Computed values

formula; symmetry; case; method; result
hexagonal SrAlSn; P6_3/mmc; with the lattice vectors of SrGaSn; PBEsol; DOS within ~0.4 eV of E_F 0.222 states/eV per atom
cubic Ni2MnGa; Fm-3m; under biaxial strain of +4.5% in the (111) plane, other dimensions fixed; PBEsol; "nearest-neighbor distance averaged over all atoms 2.469 Å; smallest first-neighbour distance of gallium 2.464 Å; distance from gallium to the furthest atom in its first coordination sphere 2.575 Å"
tetragonal RbCuMnN2; P-4m2; at 3 gigapascals; LDA; calculated band gap 0.00 eV
TiTaFe2; Fm-3m; -; SevenNet-l3i5 (machine-learned potential); "isotropic aggregate V_P 5.063 km/s; shear sound speed (polycrystalline) 2.103 km/s; θ_D from elastic constants 296.0 K"